Simulation summary

* monoclinic ZrO2 (space group P21/c), Sc on Zr's site next to interstitial H, charge -1, spin 1/2, about C1 symmetry, nucleus: Sc with 7 O at 2.09 to 2.23 Å and 1 H at 2.27 Å, part of the defect, 4.18 Å from the atom with the most spin: hybrid DFT (HSE06) (remark: transition-metal guests' couplings missed their lab check; this charge is never the stable one) smallest-magnitude principal value of the ⁴⁵Sc hyperfine tensor 0.57 MHz, intermediate-magnitude principal value of the ⁴⁵Sc hyperfine tensor 0.98 MHz, largest-magnitude principal ⁴⁵Sc HFCC 2.10 MHz, core-polarization contribution to the ⁴⁵Sc isotropic hyperfine coupling constant -0.97 MHz